Simulation summary

crystal & space group & case & functional & result \\
\hline
Zr$_{3}$PdZn$_{2}$ intermetallic & P4/mmm, no. 123 & neutral vacant Pd site ($\mathrm{Vac_{Pd}}$), supercell of 24 atoms & r2SCAN+rVV10 & density of states within about 0.4 eV of the Fermi level 0.762 states/eV per atom \\
Sc3PTe & P-1 & neutral O interstitial, 30-atom cell & r²SCAN & density of states within about 0.4 eV of the Fermi level 0.703 states/eV per atom \\
LiNiH3 & Pm-3m & N substituting for H, 1 in 24 & BEEF-vdW & density of states within about 0.4 eV of the Fermi level 0.182 states/eV per atom; spin polarisation near the Fermi level -8.57 %; net spin moment of the cell 1.744 μB; largest spin moment on one atom 0.601 μB \\
TaNb$_{2}$Al$_{9}$ intermetallic & C2/m, no. 12 & - & BEEF-vdW & density of states within about 0.4 eV of the Fermi level 0.175 states/eV per atom \\